First-principles data

crystal  system  theory  remark  Hf 4f7/2 binding energy shift relative to the substrate peak [eV]
bare monoclinic HfO2(-111)  surface Hf atom (bonded to 6 O, and to N of the adsorbate; 0.9 Å below the adsorbate-free surface's top heavy atom) beside reacted SiH2(NHtBu)2 (split into C4H12NSi (on Hf and O) and C4H10N (on Hf)), coverage 0.76 per nm²  PBEsol ΔSCF on r2SCAN+rVV10 geometries  its lab check passed, but had no case like this; other products may be lower; less sure for a transition metal in a compound  0.25